DFT results

scalar-relativistic MP2 gives an isolated neutral Ga–Pt atom pair (zero of energy at infinitely separated atoms, lowest electronic state obtained) (remark: not checked against measurements; lacks spin-orbit coupling, which matters here) a V(r = 1.6 Å) of 6.354 eV, a V(r = 1.8 Å) of -1.073 eV and a V(r = 2 Å) of -3.606 eV.
RPBE//rev-vdW-DF2 gives COOH* → CO* + OH* on Co(0001) (remark: the saddle is mainly another motion than the bond's breaking) a forward barrier Ea,fwd, referenced to the adsorbed reactant of 0.29 eV.
rev-vdW-DF2 predicts that loss of one I atom from adsorbed AlCl2I to the surface, forming AlCl2* and I*, on Al-terminated Al3Ti(110) (remark: this method puts whole depositions too far uphill) has an energy of reaction with all species adsorbed separately of 0.07 eV.
HSE06 ΔSCF on r²SCAN+rVV10 geometries predicts that a surface Hf atom (bonded to 6 O, and to N of the adsorbate; 0.9 Å below the adsorbate-free surface's top heavy atom) beside the adsorbed product of the step O-H* + Hf(NEtMe)4 → O-Hf(NEtMe)3* + HNEtMe on hydroxylated monoclinic HfO2(001) surface (7.6 bridging OH/nm²) (adsorbed at a surface density of 0.95 × 10¹⁴ per cm²) (remark: its lab check passed, but had no case like this; the product may have lower forms; less sure for a transition metal in a compound) has a hafnium 4f7/2 core-electron binding energy shift (ΔCEBE) from the same level in the substrate of -0.01 eV.
r²SCAN+rVV10 gives tetragonal Hf0.5Zr0.5O2:Al,W (P42/nmc, 6.25% Al and 3.12% W relative to all cations) (σ = 0, single SQS configuration, Zr15Hf14Al2WO64) (remark: this method missed its lab check; the tetragonal cell is distorted, and is tetragonal only on average; the cell is held, and may deform if free) a mean strain-clamped static permittivity, electronic plus ionic of 45.2, a smallest principal component of the clamped static dielectric tensor of 18.7, an intermediate principal value of the clamped static dielectric tensor of 44.9 and a maximum principal value of the clamped static dielectric tensor (constant strain) of 71.9.
LAK on r²SCAN geometries gives an O atom (bonded to 1 Ga and 3 Zn; 3.00 Å from the defect) at an O vacancy holding one H (charge -1; as H on metal; the missing O was bonded to 1 In, 1 Ga and 2 Zn; nearest metals In at 1.7 Å, In at 2.1 Å, Zn at 2.2 Å, Ga at 2.7 Å and Zn at 3.2 Å) in amorphous InGaZnO_x (In/Ga/Zn molar ratio 1/1/2) (remark: such values missed their lab check; a learned potential made the glass; metals trap two of the electrons, and in HSE06 such forms are almost never as stable as charge +1; includes a lasting rearrangement of the glass) a NQCC C_Q for ¹⁷O of 1.86 MHz.
ωB97X-D3(BJ) gives gaseous TiCpH (name: (cyclopentadienyl)hydridotitanium) a vibrational zero-point energy of 2.395 eV.
HSE06 hybrid DFT predicts that Ca5Hg3 [I4/mcm] (r2SCAN structure) has an average carrier speed at the Fermi level of 4.93 ×10⁵ m/s.
PBEsol + Boltzmann transport with a constant mean free path predicts that L12 NbZn3 (relaxed using the r2SCAN functional) (remark: not checked against measurements) has a transverse orbital magnetoresistance Δρ/ρ at Bλ = 100 T nm (averaged over three axes) of 0.58 %, a transverse orbital magnetoresistance Δρ/ρ at Bλ = 1000 T nm (averaged over three axes) of 21 %, an orbital Δρ∥/ρ0 averaged over three axes at Bℓ = 100 T·nm of 0.19 % and an orbital Δρ∥/ρ0 averaged over three axes at Bℓ = 1000 T·nm of 4.7 %.
ωB97M-V without VV10//ωB97X-D3(BJ) predicts that gaseous LaH2(OH) (name: dihydrido(hydroxo)lanthanum) (remark: not checked against measurements) has an average static electronic dipole polarizability of 9.08 Å³.
r2SCAN meta-GGA gives HfO2 (polar orthorhombic Pca2₁) doped with Y on 6.25% of the cation sublattice and charge-balanced by vacancies on 1.56% of O sites ((001) epitaxial film, -2% biaxial strain, alloy modeled by one Hf30Y2O63 SQS) (remark: not checked against measurements) a mean strain-clamped static permittivity, electronic plus ionic of 20.2, a clamped out-of-plane dielectric constant of the film (static) of 21.9, a direction-averaged optical permittivity of 4.66, a static dielectric constant along the long a axis at fixed strain of 17.8, an ε22(0), electronic plus ionic, at fixed strain of 20.9 and an ε33^S (static, polar axis c) of 21.9.
r²SCAN + T-matrix and Boltzmann transport predicts that C substituting for Ga (C(Ga)) in zinc-blende GaAs [F-43m, no. 216] (charge +1, defect conc. 1E20 cm-3, w/o free-carrier scattering) (remark: this method missed its lab check on dopants that give free carriers) has a ⟨τph-def⁻¹⟩ at 0.5 THz (mass difference only) of 0.0073 ns⁻¹, a ⟨τph-def⁻¹⟩ at 1 THz (mass difference only) of 0.13 ns⁻¹, a ⟨τph-def⁻¹⟩ at 1.5 THz (mass difference only) of 0.79 ns⁻¹, a ⟨τph-def⁻¹⟩ at 2 THz (mass difference only) of 4.4 ns⁻¹, a ⟨τph-def⁻¹⟩ at 3 THz (mass difference only) of 35 ns⁻¹ and a ⟨τph-def⁻¹⟩ at 4 THz (mass difference only) of 10 ns⁻¹.